First-principles data

According to r2SCAN+rVV10//rev-vdW-DF2, the reaction Mo(N(CH3)2)4(NH2)* → Mo(N(CH3)2)4(NH)* + H* on Mo/N-terminated β-Mo2N(001) (remark: this method puts whole depositions too far uphill; may include the slab's own magnetism) has a reaction energy (each species adsorbed separately) of -0.09 eV.
At the r2SCAN+rVV10 level, the reaction WF6 → WF5* + F* (opening one of the surface's Si-N bonds) on a-Si3N4 with an areal density of 4.3 per nm² for NH2 and 4.3 per nm² for NH (simulation cell cross-section 1.16 nm²) (remark: an unconfirmed saddle; one patch of a glass that a learned potential made; the slab has a lower form) shows a W-N distance at the transition state (a bond that the reaction forms) of 1.97 Å, a F-Si distance at the transition state (a bond that the reaction forms) of 1.76 Å, a W-F distance at the transition state (a bond that the reaction breaks) of 2.28 Å, a N-Si distance at the transition state (a bond that the reaction breaks) of 2.10 Å and a lower bound on the transition state's imaginary frequency of 56 cm-1.
At the DFT-r2SCAN level, Ag substituting for Ni at the Σ3 (112)[1-10] symmetric tilt grain boundary in CsCl-type NiAl (1.24 solute atoms per nm²) shows a shortest Ag-Al distance of 2.54 Å, a shortest Ag-Ni distance of 2.56 Å and an expansion normal to the boundary, relative to the clean one of 0.05 Å.
According to HSE06 on r2SCAN geometries, a Zn atom (bonded to 3 O and 1 H; to 4 O without the defect; 1.69 Å from the defect) at interstitial H (charge -1; as H on metal; nearest metals Zn at 1.7 Å, Zn at 1.7 Å, Ga at 2.8 Å, Zn at 3.4 Å and Ga at 3.5 Å) in InGaZnO4 in the amorphous phase (remark: such values missed their lab check; a learned potential made the glass; usually not the lowest form at this charge; includes a lasting rearrangement of the glass; the sign means little, as η is near 1) has a quadrupole coupling C_Q of ⁶⁷Zn of -21.8 MHz.
At the transition-state theory on rev-vdW-DF2//r2SCAN+rVV10 level, the reaction pyrrole → NC4H4* + H* (by N-H scission) on amorphous Al2O3 with 7.2 OH per nm² (1.11 nm² cell, gas at 10 Pa) (remark: this method missed its lab check on sticking probabilities; includes a surface proton's move; one patch of a glass that a learned potential made; the product can fall back, so it assumes a further step that takes 1 s; the slab has a lower form; with estimated vibrations) shows a log10 of the net rate per site in s⁻¹, ignoring competing reactions (150 °C) of -20.9, a log10 of the net rate per site in s⁻¹, ignoring competing reactions (250 °C) of -19.6, a log10 of the net rate per site in s⁻¹, ignoring competing reactions (350 °C) of -18.7 and a log10 of the net rate per site in s⁻¹, ignoring competing reactions (450 °C) of -18.0.
At the DFT-r2SCAN level, interstitial Ni (Ni_i) in silicon (remark: may be far off, from a poor partition) shows a Bader charge of the Ni atom (defect charge 0) of -0.22 e.
At the r2SCAN+rVV10 level, the reaction OH* + BuPO3H2 → O2P(OH)Bu* + H2O (BuPO3H2 = butylphosphonic acid) on hydroxylated m-ZrO2(-111) with 4.5 bridging OH/nm² (simulation cell cross-section 1.33 nm²) (remark: not checked against measurements) shows a reaction energy (from the separated reactants to the adsorbed products) of -2.92 eV, a reaction energy (from the separated reactants to the separated products) of -1.51 eV and a desorption energy of the gaseous product of 1.40 eV.
According to HSE06 on r2SCAN+rVV10 geometries, zinc blende Al0.83Sc0.17N with Y on 8.33% of the cation sites (stress-free, one quasi-random Al36Sc8Y4N48 cell) (remark: not checked against measurements) has a highest filled level relative to the wurtzite phase's (aligned at the anions) of -0.05 eV and a lowest empty level relative to the wurtzite phase's (aligned at the anions) of -0.69 eV.
At the r2SCAN ΔSCF on r2SCAN+rVV10 geometries level, a surface Ru atom (bonded to 6 Al and 4 Ru, and to W of the adsorbate; 0.4 Å below the adsorbate-free surface's top heavy atom) beside intact adsorbed WF6 on bare RuAl(110) (coverage 1.00 per nm²) (remark: its lab check passed, but had no case like this; partly dissociated, with a bond stretched by over 18%; its calibration, in a metal, may not carry over; at best metastable, as a reacted form is lower) shows a core-level Ru 3d5/2 binding energy (from the Fermi level, calibrated to one measured line) of 279.17 eV.
According to BEEF-vdW on rev-vdW-DF2 geometries, an ordered monolayer of the alkyne C8H6 (Ge-H* + R-C≡CH → Ge-CH=CHR*, R = phenyl) on H/Ge(100)-(2×1) (1 H on each dimer atom) (surface density 3.13 molecules per nm², 2 in each cell) (remark: this kind of calculation missed its lab check; such changes were mostly too negative) has a change in work function on coating (the step in the vacuum level, with no band bending) of -0.78 eV.
According to r2SCAN-D4/SMD//B3LYP-D4, HCl-mediated Si–O bond scission in the SiO2 model cluster Si(OSiH3)(OH)2-OSiH3 in water (3 additional explicit water molecules, 1 M preassociated etchant, associative pathway) (remark: this method missed its lab check; the change with temperature is unreliable) has a log10 of the Eyring rate per bond in s⁻¹ (80 °C, 1 mol/L of preassociated etchant) of -2.5.
At the DFT-PBEsol level, Sn2 cluster on Cu(111) (lowest-lying isomer found, unreacted with the support) (remark: the same calculation in r2SCAN+rVV10 missed its lab check; the program warned about an electronic state) shows a binding energy per atom against free atoms (positive if bound) of 3.89 eV.
According to rev-vdW-DF2//r2SCAN+rVV10, the reaction O-H* + SiMe3(NC4H8) → O-SiMe3* + pyrrolidine (first ligand exchange) on hydroxylated (101) surface of α-cristobalite SiO2, 4.9 OH nm⁻², all single silanols (periodic surface cell, 1.63 nm²) (remark: not checked against measurements; the by-product is still bonded) has a reaction energy (from the separated reactants to the adsorbed products, before desorption) of -0.49 eV.
According to B2GP-PLYP-D3(BJ)//ωB97X-D3(BJ), the gas-phase dissociation Si(CH2tBu)F3 → SiF3 + CH2tBu (remark: not checked against measurements) has a bond dissociation energy at 0 K of 4.15 eV.
According to rev-vdW-DF2, NH adsorbed on Ru(0001), with a quarter layer of O in hcp hollows (2×2) (coverage 0.99 per nm², intact) has a shortest bond from adsorbate N to surface Ru of 2.00 Å.
At the HISS level, an N dangling bond (backed by three Al) with added H near the interface of Al2O3 on Al0.25Ga0.75N(0001) (interface 2 (Al2O3 on N-polar Al0.25Ga0.75N(000-1)), 1.3 Å into the Al0.25Ga0.75N) (remark: one site in one model; a lower structure may be missing; not checked against measurements) shows a binding energy (positive if bound) relative to a free H atom (charge 0 before and after) of 4.84 eV, a binding energy (positive if bound) relative to a free H atom (Fermi level at the VBM of Al0.25Ga0.75N) of 3.65 eV, a binding energy (positive if bound) relative to a free H atom (Fermi level at mid-gap of Al0.25Ga0.75N) of 4.51 eV and a binding energy (positive if bound) relative to a free H atom (Fermi level at the CBM of Al0.25Ga0.75N) of 2.21 eV.
According to B2GP-PLYP-D3(BJ)//ωB97X-D3(BJ), gaseous Ta(OEt) (name: ethoxotantalum) (remark: the singlet is spin-contaminated, so the true gap is probably about twice this; spin-contaminated) has an electronic energy of the singlet relative to the triplet of 0.24 eV.
At the HSE06 ΔSCF on r2SCAN geometries level, an In atom (neighbours O at 2.05, 2.12, 2.13, 2.15 and 2.17 Å; nearest metal Zn at 2.91 Å) in amorphous In-Zn mixed oxide with a molar In-to-Zn ratio of 1:2 (quenched, defect-free, sample ID 1) (remark: not checked against measurements; a learned potential made the glass) shows a core-level In 3d binding-energy shift (relative to its element's mean in the defect-free film) of -0.10 eV.
According to DFT (LDA), vacancy-compensated Pb-doped Pca2₁ HfO2, Pb on 9.38% of cation sites and vacancies on 4.69% of O sites (0 GPa, Hf29Pb3O61 quasirandom supercell, single configuration) (remark: not checked against measurements) has a mean optical permittivity of 5.39.
According to harmonic transition-state theory on r2SCAN+rVV10//rev-vdW-DF2, the reaction SiHCl3* → SiHCl2* + Cl* on Mo/Si-terminated tetragonal MoSi2(110) (remark: the same calculation in rev-vdW-DF2 missed its lab check on barriers) has a log10 of the forward rate constant in s⁻¹ (200 °C) of 10.5, a log10 of the forward rate constant in s⁻¹ (300 °C) of 10.9, a log10 of the forward rate constant in s⁻¹ (400 °C) of 11.2, a log10 of the backward rate constant in s⁻¹ (300 °C, per site at unit coverages) of 9.9 and a log10 of the reaction probability per collision from the gas (300 °C) of 0.0.
According to LAK on r2SCAN geometries, SnO2:H (P42/mnm, 2.08% of the O sublattice, [H] = 1.1×10²¹ cm⁻³) (neutral dopants in a periodic supercell, undoped r2SCAN lattice parameters, without SOC) (remark: not checked against measurements) has a Fermi level above the conduction band edge (undoped host with as many electrons in rigid bands) of 1.250 eV and a density of states at the Fermi level (undoped host with as many electrons in rigid bands) of 1.8e+21 per eV per cm³.
At the DFT-HSE06 level, interstitial Co (Co_i) in zinc-blende aluminum phosphide (No. 216) shows a distance from the Co atom to its nearest neighbour, P (charge +2) of 2.36 Å, a distance from the Co atom to its nearest neighbour, Al (charge +1) of 2.49 Å and a distance from the Co atom to its nearest neighbour, P (charge 0) of 2.34 Å.
According to ωB97M-V/SMD//B3LYP-D4 with 12 explicit outer waters plus a DLPNO-CCSD(T) correction found without them, the exchange reaction HF + [WO2F2(OH)(H2O)]⁻ ⇌ H2O + [WO2F3(H2O)]⁻ in aq. solution (remark: not checked against measurements, and ωB97M-V/SMD's mean absolute error on binding constants is 1.8 log units) has a log10 of the equilibrium constant at 25 °C of 1.6.
At the scalar-relativistic LDA level, an isolated pair of neutral He and La atoms (lowest electronic state found, relative to the separate atoms) (remark: not checked against measurements) shows an interaction energy (0.35 Å apart) of 667.3 eV, an interaction energy (0.4 Å apart) of 483.0 eV, an interaction energy (0.45 Å apart) of 360.9 eV, an interaction energy (0.5 Å apart) of 275.3 eV, an interaction energy (0.6 Å apart) of 165.0 eV and an interaction energy (0.7 Å apart) of 101.1 eV.